rev-vdW-DF2 run on HI adsorbate on the Ir(111) slab with a pre-existing adlayer of 1.9 Cp rings/nm², 1.61 nm² surface supercell (remark: the layer rearranges into a lower form than its reference) finished: I-H bond length within the adsorbate = 1.67 Å